First-principles data

formula & system & functional & remark & result \\
\hline
amorphous In-Zn mixed oxide with a molar In-to-Zn ratio of 2:1 & In atom (neighbours O at 2.11, 2.16, 2.17, 2.19, 2.22 and 2.25 Å; nearest metal In at 3.17 Å), defect-free, quenched sample 7 & DFT-r2SCAN & not checked against measurements; a learned potential made the glass & initial-state ΔBE(In 1s) vs. the In mean in the defect-free film -0.34 eV \\
amorphous In-Ga oxide (In:Ga = 1:1) & In atom (bonded to 6 O; 2.61 Å from the defect) at interstitial H (charge +1; as a hydroxyl; nearest metals Ga at 2.4 Å, Ga at 2.5 Å, In at 2.6 Å, In at 2.6 Å and In at 2.7 Å) & DFT-r2SCAN & not checked against measurements; a learned potential made the glass; without the cell's charged background, about 0.2 eV higher per unit of positive charge; with the core hole its sign may differ & initial-state ΔBE(In 1s) vs. the In mean in the defect-free film -0.45 eV; defect-induced initial-state shift in the In 1s binding energy of the same atom 0.08 eV \\
amorphous In-Zn mixed oxide with a molar In-to-Zn ratio of 1:2 & In atom (bonded to 6 O; 2.70 Å from the defect) at interstitial H (charge -1; as a hydroxyl; nearest metals Zn at 2.4 Å, Zn at 2.4 Å, In at 2.6 Å, In at 2.7 Å and Zn at 2.7 Å) & DFT-r2SCAN & not checked against measurements; a learned potential made the glass; it may ionize in a larger cell; metals trap two of the electrons, and in HSE06 such forms are almost never as stable as charge +1; includes a lasting rearrangement of the glass; without the cell's charged background, about 0.2 eV higher per unit of positive charge; with the core hole its sign may differ & initial-state ΔBE(In 1s) vs. the In mean in the defect-free film -0.52 eV; defect-induced initial-state shift in the In 1s binding energy of the same atom -0.32 eV \\
amorphous In-Ga mixed oxide with a molar In-to-Ga ratio of 2:1 & In atom (bonded to 6 O; 3.39 Å from the defect) at an O vacancy holding one H (charge -1; as H on metal; the missing O was bonded to 1 In and 2 Ga; nearest metals Ga at 1.8 Å, Ga at 2.0 Å, In at 2.4 Å, Ga at 2.8 Å and In at 3.1 Å) & DFT-r2SCAN & not checked against measurements; a learned potential made the glass; it may ionize in a larger cell; metals trap two of the electrons, and in HSE06 such forms are almost never as stable as charge +1; without the cell's charged background, about 0.2 eV higher per unit of positive charge; with the core hole its sign may differ & initial-state ΔBE(In 1s) vs. the In mean in the defect-free film 0.07 eV; defect-induced initial-state shift in the In 1s binding energy of the same atom -0.11 eV \\